DFT results

rev-vdW-DF2 run on the reaction SiH3Cl* → SiH2Cl* + H* on Si-terminated Mo3Si(110) precovered with 17.7 F per nm², 1.35 nm² cell (remark: the surface itself rearranges; the layer rearranges into a higher form than its reference, and a lower one may exist) finished: dTS(Si-H), breaking bond = 2.51 Å, absolute value of the transition-state imaginary frequency, frozen slab = 133 cm^-1, total net Bader charge of the adsorbed species in the TS geometry = -0.21 e, ZPE correction to the forward barrier = -0.02 eV